DFT results

NbAg$_{4}$ (I4/m, #87) / DFT (LDA) / electronic DOS in a window of about ±0.2 eV centered on the Fermi energy: 0.963 states/eV per atom
MoAs$_{2}$ (molybdenum diarsenide) (C2/m, #12), +4.5% uniaxial strain along [001], other dimensions held / DFT (LDA) / electronic DOS in a window of about ±0.2 eV centered on the Fermi energy: 0.364 states/eV per atom
Nb$_{4}$CN (I$\bar{4}$m2, #119) / WC / electronic DOS in a window of about ±0.2 eV centered on the Fermi energy: 0.780 states/eV per atom
Ba2PtSi (R3m) / DFT-r2SCAN / electronic DOS in a window of about ±0.2 eV centered on the Fermi energy: 0.706 states/eV per atom / mean magnitude of the group velocity on the Fermi surface: 2.903 10⁵ m/s / Drude ħω_p (rms average over x, y and z): 2.574 eV / in-plane Drude plasma frequency: 2.967 eV / c-axis Drude plasma frequency: 1.507 eV / c-axis resistivity scaling figure of merit (ρ$_{0λ}$): 77.48 10⁻¹⁶ Ω m²
V$_{3}$WAl$_{2}$C$_{2}$ (P3m1, #156) / AM05+SOC / electronic DOS in a window of about ±0.2 eV centered on the Fermi energy: 0.545 states/eV per atom
TiAl3-type NbGa$_{3}$ / DFT-r2SCAN / electronic DOS in a window of about ±0.2 eV centered on the Fermi energy: 0.138 states/eV per atom / Drude ħω_p (rms average over x, y and z): 2.132 eV / in-plane Drude plasma frequency: 2.078 eV / c-axis Drude plasma frequency: 2.237 eV / (ρλ)_avg over directions: 52.63 10⁻¹⁶ Ω m² / (ρλ)_ab: 59.33 10⁻¹⁶ Ω m²
Nb$_{5}$TaSn$_{2}$ (P$\bar{4}$m2, #115) / DFT (LDA) / electronic DOS in a window of about ±0.2 eV centered on the Fermi energy: 1.280 states/eV per atom
Zr$_{3}$Se$_{4}$Te$_{2}$ (P$\bar{3}$m1, #164) / rVV10 / electronic DOS in a window of about ±0.2 eV centered on the Fermi energy: 0.227 states/eV per atom / Voigt–Reuss–Hill shear modulus: 19.62 GPa / E$_{VRH}$: 48.95 GPa / elastic constant C$_{11}$: 86.13 GPa / elastic constant C$_{12}$: 20.18 GPa / elastic constant C$_{13}$: 13.57 GPa
IrPtGeSi (Pmn2$_{1}$, #31) / optB86b-vdW / electronic DOS in a window of about ±0.2 eV centered on the Fermi energy: 0.151 states/eV per atom
NbPdAl (P63/mmc) / DFT-HSE06 / electronic DOS in a window of about ±0.2 eV centered on the Fermi energy: 0.545 states/eV per atom / Voigt–Reuss–Hill shear modulus: 50.61 GPa / E$_{VRH}$: 138.3 GPa / elastic constant C$_{11}$: 284.2 GPa / elastic constant C$_{12}$: 132.6 GPa / elastic constant C$_{13}$: 123.6 GPa
ScAgZnAl (F-43m) / DFT (LDA) / electronic DOS in a window of about ±0.2 eV centered on the Fermi energy: 0.297 states/eV per atom / mean magnitude of the group velocity on the Fermi surface: 7.929 10⁵ m/s
Ti2MoIr (Fm-3m) / DFT-HSE06 / electronic DOS in a window of about ±0.2 eV centered on the Fermi energy: 0.730 states/eV per atom / mean magnitude of the group velocity on the Fermi surface: 4.521 10⁵ m/s